First-principles data

AgInS2 (Pna21), (100) surface, 14.0 Å film; PET-MAD-S 1.6 (machine-learned potential); surface energy: 0.41 J/m2
MgCdS2 (Pna21, No. 33), (010) surface, 12.2 Å thick film; HSE12 (remark: doubtful: it includes the strain energy of another functional's geometry); surface energy: 0.48 J/m2
SrRh2Bi2 (P21/m, No. 11), (010) surface, 9.5 Å thick film; rev-vdW-DF2 (remark: doubtful: it includes the strain energy of another functional's geometry); surface energy: 0.78 J/m2
Co2AgSn4 (R-3m, No. 166), (10-11) surface, 3.6 Å thick film; HISS (remark: doubtful: it includes the strain energy of another functional's geometry); surface energy: 0.96 J/m2
Sr2HfBiO6 (P21/c, No. 14), (010) surface, 6.0 Å thick film; DFT (PBEsol); surface energy: 0.97 J/m2
Ti3Mo3Ge2Si (P-62m, No. 189), (10-10) surface, 12.0 Å thick film; optPBE-vdW (remark: doubtful: it includes the strain energy of another functional's geometry); surface energy: 2.09 J/m2
La2CoSi (R3m), (11-20) surface, 8.1 Å film; SevenNet-l3i5 (machine-learned potential); surface energy: 0.90 J/m2
Fe3Al (P63/mmc, No. 194), (10-11) surface, 9.0 Å thick film; DFT (r2SCAN); surface energy: 2.29 J/m2